{"compound": "KTaO3", "space_group": "Pm-3m", "system": "cubic perovskite structure, in shear on (110) along [1-10], other stresses relaxed", "method": "r²SCAN", "remark": "past the first instability in r2SCAN", "shear force per unit deformed area at 21% shear strain [GPa]": 29.8, "shear force per unit deformed area at 24.5% shear strain [GPa]": 31.4, "shear force per unit deformed area at 28% shear strain [GPa]": 32.4, "shear force per unit deformed area at 31.5% shear strain [GPa]": 32.3, "shear force per unit deformed area at 35% shear strain [GPa]": 31.7, "shear force per unit deformed area at 38.5% shear strain [GPa]": 30.7}
{"compound": "reaction of NbF5 with PH3 to form Nb(PH2)F4 and HF in the gas phase", "method": "transition-state theory with Eckart tunneling on CCSD(T)//ωB97X-D3(BJ)", "remark": "the same calculation in ωB97M-V missed its lab check on rates; its basis overbinds saddles with such heavy atoms, so the barrier is probably too low", "log₁₀ of the second-order rate constant (cm³ molecule⁻¹ s⁻¹) in the infinite-pressure limit at 100 °C": -30.5, "log₁₀ of the second-order rate constant (cm³ molecule⁻¹ s⁻¹) in the infinite-pressure limit at 200 °C": -26.9, "log₁₀ of the second-order rate constant (cm³ molecule⁻¹ s⁻¹) in the infinite-pressure limit at 300 °C": -24.4, "log₁₀ of the second-order rate constant (cm³ molecule⁻¹ s⁻¹) in the infinite-pressure limit at 400 °C": -22.7}